[rev-vdW-DF2] C2Ta3Zr (C2/m, #12): V/N = 14.4 Å^3/atom
[SG4] La2LuO6Y (P-3m1, #164): V/N = 16.4 Å^3/atom
[r2SCAN+rVV10] Cl4H2Si2 (P21/c, #14): shortest Cl–neighbor distance in the first coordination shell = 2.050 Å, distance from Cl to its farthest first-shell neighbor = 2.051 Å
[PET-OMat-S (machine-learned potential)] Cu2HfTe3 (Imm2): formation enthalpy = -0.26 eV/atom
[HSE06] CaCdO8Ti4 (Amm2, #38): V/N = 10.6 Å^3/atom
[SevenNet-l3i5 (machine-learned potential)] Zr4C2TeSe (P-6m2): V/N = 17.6 Å^3/atom
[SevenNet-0+D3(BJ) (machine-learned potential)] C6H12Cl2HgN4S3 (P-1, #2) (remark: without LO-TO splitting): maximum zone-center phonon frequency (no LO-TO splitting) = 3478 1/cm
[MACE-MPA-0 (machine-learned potential)] AsInS2 (R-3m, #166): lowest optical phonon frequency at Γ (imaginary shown as negative) = -95.60 1/cm
[PBEsol] CaIn5O8 (F-43m, #216), under 5 GPa pressure: mean density of states in a window of roughly ±0.4 eV centred on E_F = 0.083 states/eV per atom
[LDA] Sr2IrPt3In4 (P-4m2), at 6 GPa (remark: doubtful): mean density of states in a window of roughly ±0.2 eV centred on E_F = 0.494 states/eV per atom
[optB88-vdW] Co3PtN (P-4m2) (remark: not the ground state): magnetization M = 0.00 μB/atom
[PBEsol] AlNi8 (I4/mmm, #139) (remark: without LO-TO splitting): maximum zone-center phonon frequency (no LO-TO splitting) = 345 1/cm